Task: estimate the harmonic transition-state theory on r2SCAN+rVV10//rev-vdW-DF2 result for the reaction Rh(acac)(CO)* → Rh(acac)* + CO* on Rh(211) (acac: acetylacetonate) (remark: the same calculation in rev-vdW-DF2 missed its lab check on barriers; the slab's lower magnetic state isn't used).
Answer: log10 of the forward rate constant in s⁻¹ at 200 °C 8.8, log10 of the forward rate constant in s⁻¹ at 300 °C 9.4, log10 of the forward rate constant in s⁻¹ at 400 °C 9.8 and log₁₀(k_−1/s⁻¹), reverse step, per site with θ = 1 for each reacting adsorbate, T = 300 °C 8.0

Q: What does harmonic transition-state theory on RPBE//rev-vdW-DF2 give for the surface step NH3* + F* → NH2* + HF* on an Ir(111) slab carrying 13.6 preadsorbed F atoms per nm² (periodic surface cell of 1.03 square nanometres) (remark: only an estimate, as no saddle converged; may be too fast, as any rise to the separated fragments isn't counted)?
A: The 200 °C forward rate constant per site at unit coverages, log10(k/s⁻¹) is 1.1, the 300 °C forward rate constant per site at unit coverages, log10(k/s⁻¹) is 3.3 and the 400 °C forward rate constant per site at unit coverages, log10(k/s⁻¹) is 4.8.

Q: What does harmonic transition-state theory on r2SCAN+rVV10//rev-vdW-DF2 give for the fragmentation Ta(NH3)Br4(a) → TaBr4(a) + NH3(a) on (10-11)-oriented ε-TaN with nitrogen termination (remark: the same calculation in rev-vdW-DF2 missed its lab check on barriers)?
A: The log10 of the forward rate constant in s⁻¹ at 200 °C is -0.9, the log10 of the forward rate constant in s⁻¹ at 300 °C is 1.6, the log10 of the forward rate constant in s⁻¹ at 400 °C is 3.3 and the log₁₀(k_−1/s⁻¹), reverse step, per site with θ = 1 for each reacting adsorbate, T = 300 °C is -7.9.

Q: What does harmonic transition-state theory on RPBE//rev-vdW-DF2 give for the reaction Rh(C2H4)2(Cp)* → Rh(C2H4)2* + (Cp)* on Al/Rh-terminated RhAl(110) (remark: the saddle is mainly another motion than the bond's breaking; the reactant is unbound in this method, so this means little)?
A: The log10 of the forward rate constant in s⁻¹ at 200 °C is -2.1, the log10 of the forward rate constant in s⁻¹ at 300 °C is 0.4 and the log10 of the forward rate constant in s⁻¹ at 400 °C is 2.2.

Task: estimate the harmonic transition-state theory on RPBE//rev-vdW-DF2 result for Al(CH3)2ClF(ads) + TiF3(ads) → Ti(CH3)F3(ads) + Al(CH3)ClF(ads) on Al-terminated γ-TiAl(110) (remark: may include the slab's own magnetism; the saddle is only one stage's, and another may be higher; the barrier may be too low, as DFT didn't follow the whole path; DFT didn't follow the whole path).
Answer: 200 °C forward rate constant per site at unit coverages, log10(k/s⁻¹) 2.0, 300 °C forward rate constant per site at unit coverages, log10(k/s⁻¹) 3.7 and 400 °C forward rate constant per site at unit coverages, log10(k/s⁻¹) 4.9

Task: estimate the harmonic transition-state theory on optB88-vdW//rev-vdW-DF2 result for the reaction NH* → H* + N* on Ni(111) (remark: the same calculation in rev-vdW-DF2 missed its lab check on barriers).
Answer: log10 of the forward rate constant in s⁻¹ at 200 °C 0.2, log10 of the forward rate constant in s⁻¹ at 300 °C 2.6, log10 of the forward rate constant in s⁻¹ at 400 °C 4.3 and log₁₀(k_−1/s⁻¹), reverse step, per site with θ = 1 for each reacting adsorbate, T = 300 °C 4.6

Task: estimate the harmonic transition-state theory on optB88-vdW//rev-vdW-DF2 result for the surface reaction C2H5_ads → CH3CH_ads + H_ads on Ti5Si3(0001), Si/Ti termination (remark: the same calculation in rev-vdW-DF2 missed its lab check on barriers; the program warned about an electronic state; its magnetic state may differ from rev-vdW-DF2's; the barrier may be too low, as DFT didn't follow the whole path).
Answer: log10 of the forward rate constant in s⁻¹ at 200 °C 4.1, log10 of the forward rate constant in s⁻¹ at 300 °C 5.7, log10 of the forward rate constant in s⁻¹ at 400 °C 6.9 and log₁₀(k_−1/s⁻¹), reverse step, per site with θ = 1 for each reacting adsorbate, T = 300 °C -1.6

Task: estimate the harmonic transition-state theory on r2SCAN+rVV10//rev-vdW-DF2 result for the reaction H2O* + O* → 2 OH* on Al-terminated Al3Ta(110) (remark: the same calculation in rev-vdW-DF2 missed its lab check on barriers).
Answer: 200 °C forward rate constant per site at unit coverages, log10(k/s⁻¹) 10.2, 300 °C forward rate constant per site at unit coverages, log10(k/s⁻¹) 10.5, 400 °C forward rate constant per site at unit coverages, log10(k/s⁻¹) 10.7 and log₁₀(k_−1/s⁻¹), reverse step, per site with θ = 1 for each reacting adsorbate, T = 300 °C 3.9